1. Os$_2$TiGe in Fm$\bar{3}$m, cubic: HSE06 enthalpy of formation -0.6 eV atom⁻¹
2. TiMg$_2$GeO$_6$ in R3, rhombohedral: LDA (remark: doubtful: it includes the strain energy of another functional's geometry) enthalpy of formation -2.9 eV atom⁻¹
3. SnMoS$_4$ in I$\bar{4}$, tetragonal: r2SCAN+rVV10 (remark: doubtful: it includes the strain energy of another functional's geometry) enthalpy of formation -0.4 eV atom⁻¹
4. ZnInAlSe4 in I-4: r2SCAN enthalpy of formation -0.9 eV atom⁻¹
5. Ga$_4$AsBi$_3$ in R3m, rhombohedral: PBEsol enthalpy of formation 0.0 eV atom⁻¹
6. Sn$_2$Au$_3$AgPd$_6$ in Cm, monoclinic: LDA enthalpy of formation -0.3 eV atom⁻¹
7. cubic vacancy-ordered double perovskite rubidium hexaiodotellurate: PBEsol enthalpy of formation -1.0 eV atom⁻¹
8. TaAlCa$_2$O$_6$ in Fm$\bar{3}$m, cubic: LDA enthalpy of formation -3.5 eV atom⁻¹